{"compound": "Ti2InC MAX phase", "system": "(10-10) surface orientation, [-12-10] transport direction, no grain boundaries, purely diffuse surface scattering", "method": "r²SCAN + a Boltzmann size-effect model", "remark": "not checked against measurements; its bulk resistivity comes from a calculation that missed its lab check", "resistivity of a 5 nm wide square wire at 295 K [micro-ohm cm]": 33.9, "resistivity of a 10 nm wide square wire at 295 K [micro-ohm cm]": 21.1, "resistivity of a 20 nm wide square wire at 295 K [micro-ohm cm]": 14.5}
{"compound": "epsilon-Cu3Sn", "space_group": "Pmmn", "system": "top surface (101), transport along [010], monocrystalline, completely diffuse boundary scattering, cell chosen with a < b", "method": "r²SCAN + a Boltzmann size-effect model", "remark": "not checked against measurements; its bulk resistivity comes from a calculation that missed its lab check", "resistivity of a 5 nm wide square wire at 295 K [micro-ohm cm]": 23.1, "resistivity of a 10 nm wide square wire at 295 K [micro-ohm cm]": 14.8, "resistivity of a 20 nm wide square wire at 295 K [micro-ohm cm]": 10.5}
{"compound": "D022 Al3Ti", "space_group": "I4/mmm", "system": "Al3Ti-type (D0_22) monocrystal with (110) top facet, current flow along [1-11], zero surface specularity", "method": "r²SCAN + a Boltzmann size-effect model", "remark": "not checked against measurements; its bulk resistivity comes from a calculation that missed its lab check", "resistivity of a 5 nm wide square wire at 295 K [micro-ohm cm]": 38.3, "resistivity of a 10 nm wide square wire at 295 K [micro-ohm cm]": 24.0, "resistivity of a 20 nm wide square wire at 295 K [micro-ohm cm]": 16.7}
{"compound": "C49 HfSi2", "system": "(001) surface orientation, [100] transport direction, no grain boundaries, purely diffuse surface scattering", "method": "r²SCAN + a Boltzmann size-effect model", "remark": "not checked against measurements; its bulk resistivity comes from a calculation that missed its lab check", "resistivity of a 5 nm wide square wire at 295 K [micro-ohm cm]": 53.4, "resistivity of a 10 nm wide square wire at 295 K [micro-ohm cm]": 33.7, "resistivity of a 20 nm wide square wire at 295 K [micro-ohm cm]": 23.5}